We ran transition-state theory on rev-vdW-DF2//r2SCAN+rVV10 on the reaction [C2H3O2]* + Ru(acac)3 → acac* + [C2H3O2]Ru(acac)2 (Ru(acac)3 = tris(acetylacetonato)ruthenium) at a full inhibitor layer of acetic acid (bound by AcOH + OH* → C2H3O2* + H2O; 0.7 per nm²) on methylated amorphous SiO2 (a model of SiOCH), with 2.8 Si-CH3 and 1.4 OH per nm² (1.45 nm² cell, gas at 10 Pa) (remark: not checked against measurements; a higher saddle may lie on the way; an unconfirmed saddle; crowded by its periodic images; one patch of a glass that a learned potential made; the by-product is still bonded; the slab may have a lower form; with estimated vibrations) and found that its lg(r$_{net}$ / s⁻¹) per site, competing pathways excluded, T = 150 °C is -24.2, its lg(r$_{net}$ / s⁻¹) per site, competing pathways excluded, T = 250 °C is -20.6 and its lg(r$_{net}$ / s⁻¹) per site, competing pathways excluded, T = 350 °C is -18.0.

We ran transition-state theory on r2SCAN+rVV10 on the reaction Ru(tmm)(CO)3 → C7H5O3Ru* + H* (by C-H scission; Ru(tmm)(CO)3 = tricarbonyl(trimethylenemethane)ruthenium) at a full inhibitor layer of hexanethiol (bound by HexSH → C6H13S* + ½ H2; 5.7 per nm²), less one molecule per cell, on clean Ru(0001) (1.57 nm² slab cell, gas phase at 10 Pa) (remark: not checked against measurements; assumes that the H is carried off; with estimated vibrations) and found that its lg(r$_{net}$ / s⁻¹) per site, competing pathways excluded, T = 150 °C is -9.1, its lg(r$_{net}$ / s⁻¹) per site, competing pathways excluded, T = 250 °C is -7.6 and its lg(r$_{net}$ / s⁻¹) per site, competing pathways excluded, T = 350 °C is -6.6.

We ran transition-state theory on r2SCAN+rVV10 on the reaction Mo(cht)(CO)3 → Mo(cht)(CO)2* + CO (Mo(cht)(CO)3 = tricarbonyl(cycloheptatriene)molybdenum) at a full inhibitor layer of acetic acid (bound by AcOH + OH* → C2H3O2* + H2O; 5.4 per nm²), less one molecule per cell, on amorphous Al2O3 with 7.2 OH per nm² (1.11 nm² cell, gas at 10 Pa) (remark: not checked against measurements; a spectator ligand has slipped on or left its metal; one patch of a glass that a learned potential made; the reference layer relaxed to a lower form; the slab has a lower form; with estimated vibrations) and found that its lg(r$_{net}$ / s⁻¹) per site, competing pathways excluded, T = 150 °C is -23.6, its lg(r$_{net}$ / s⁻¹) per site, competing pathways excluded, T = 250 °C is -19.5 and its lg(r$_{net}$ / s⁻¹) per site, competing pathways excluded, T = 350 °C is -16.7.

When the reaction MoO2Cl2 → MoO2Cl* + Cl* at a full inhibitor layer of butylamine (bound by BuNH2 → C4H10N* + ½ H2; 5.9 per nm²) on clean Mo(110) (1.54 nm² slab cell, gas phase at 10 Pa) is calculated with transition-state theory on optB88-vdW//r2SCAN+rVV10 (remark: not checked against measurements; from a constrained structure, not a true saddle; the adsorbed precursor is ionized, so this holds only at about one per cell; the inhibitors move aside, over an unknown barrier; the rate leaves out the wait in a deeper state, so may be far too fast; the top may be a constrained point on the way into the layer; with estimated vibrations), the lg(r$_{net}$ / s⁻¹) per site, competing pathways excluded, T = 250 °C is -16.2, the lg(r$_{net}$ / s⁻¹) per site, competing pathways excluded, T = 400 °C is -12.7 and the lg(r$_{net}$ / s⁻¹) per site, competing pathways excluded, T = 550 °C is -10.4.

We ran transition-state theory on ωB97M-V//r2SCAN+rVV10 on the reaction N-H* + Ti(NMe2)4 → N-Ti(NMe2)3* + HNMe2 (Ti(NMe2)4 = tetrakis(dimethylamido)titanium) at a full inhibitor layer of acetylacetone (enol) (bound by Hacac + NH2* → C5H7O2* + NH3; 3.4 per nm²), less one molecule per cell, on a-Si$_{3}$N$_{4}$ surface bearing 4.3 NH$_{2}$ groups and 4.3 NH groups per nm² (1.16 nm² slab cell, gas phase at 10 Pa) (remark: not checked against measurements; a higher saddle may lie on the way; from a constrained structure, not a true saddle; its edge-sharing tetrahedra may be unusually reactive; one patch of a glass that a learned potential made; the slab has a lower form; with estimated vibrations) and found that its lg(r$_{net}$ / s⁻¹) per site, competing pathways excluded, T = 150 °C is -26.1, its lg(r$_{net}$ / s⁻¹) per site, competing pathways excluded, T = 250 °C is -21.9 and its lg(r$_{net}$ / s⁻¹) per site, competing pathways excluded, T = 350 °C is -19.0.

When the reaction HfI4 → HfI3* + I* at a full inhibitor layer of acetic acid (bound by AcOH → C2H3O2* + ½ H2; 7.4 per nm²), less one molecule per cell, on clean W(110) (1.48 nm² slab cell, gas phase at 10 Pa) is calculated with transition-state theory on rev-vdW-DF2//r2SCAN+rVV10 (remark: not checked against measurements; the inhibitors move aside, over an unknown barrier; the product can fall back, so it assumes a further step that takes 1 s; with estimated vibrations), the lg(r$_{net}$ / s⁻¹) per site, competing pathways excluded, T = 150 °C is -28.8, the lg(r$_{net}$ / s⁻¹) per site, competing pathways excluded, T = 250 °C is -26.0 and the lg(r$_{net}$ / s⁻¹) per site, competing pathways excluded, T = 350 °C is -24.1.